Computed values

When RbAcCr2O8 (P-3m1, no. 164) is calculated with r²SCAN, the distance to the next valence band is 0.00 eV.
When Na2ZnBr4 (Pnma, no. 62) is calculated with r2SCAN+rVV10, the distance to the next valence band is 0.00 eV.
We ran r2SCAN+rVV10 on C13H14BrNO (P-1, no. 2) and found that its distance to the next valence band is 0.07 eV.
We ran r²SCAN on lutetium trifluoride (LuF3) (Pm-3m, no. 221) and found that its distance to the next valence band is 0.00 eV.
When SnS (Fddd) is calculated with r2SCAN+rVV10, the distance to the next valence band is 0.01 eV.
We ran r²SCAN on Sr5(PO4)3Br (P63/m) and found that its distance to the next valence band is 0.00 eV.
We ran r²SCAN on RbNdSi(CN2)4 (I-4, no. 82) and found that its distance to the next valence band is 0.17 eV.
When CsAl3(Se2O5)3(SeO3)2 (P-62c, no. 190) is calculated with r²SCAN, the distance to the next valence band is 0.00 eV.
We ran r2SCAN+rVV10 on C11H10CdN2O5 (P-1, no. 2) and found that its distance to the next valence band is 0.16 eV.
We ran r2SCAN+rVV10 on BaCaMgSbP (Cmc2_1, no. 36) and found that its distance to the next valence band is 0.05 eV.
When CaCO3 (P21) is calculated with r²SCAN, the distance to the next valence band is 0.36 eV.
We ran r²SCAN on yttria (Y2O3) (P2_1/m, no. 11) and found that its distance to the next valence band is 0.24 eV.
We ran r2SCAN+rVV10 on NH4Sm(C2O4)(SO4)·H2O (P2_1/c, no. 14) and found that its distance to the next valence band is 0.00 eV.
When La2ZnPdO6 (R-3, no. 148) is calculated with r²SCAN, the distance to the next valence band is 0.19 eV.
We ran r2SCAN+rVV10 on thallium(I) triiodide (TlI3) (Pnma, no. 62) and found that its distance to the next valence band is 0.00 eV.
When C18H30F2O2P2 (P-1, no. 2) is calculated with r2SCAN+rVV10, the distance to the next valence band is 0.26 eV.